Computed values

Compound	Case	Theory	Remark	Average effective coordination number of Y	Average bond length d_avg at the Y site [Å]	⟨q_Bader⟩ of Y [e]	Minimum distance between yttrium atoms [Å]	Distance from the O vacancy to the nearest Y atom [Å]	avg. bond-vector change (far from dopants) [Å]
substrate-free Hf0.5Zr0.5O2 film with a thickness of 6 cation layers, cut parallel to the (100) plane of the polar Pca21 crystal	polar axis c, Hf and Zr in alternate planes, 1×2 cell, bare, doped with 2 Y for Hf and 1 O vacancy per 51 Å² cell, dopants in the second cation layer at the face with the lower vacuum level before doping	r²SCAN+rVV10	not checked against measurements; the doped film is only metastable	5.8	2.231	2.21	3.69	2.00	0.02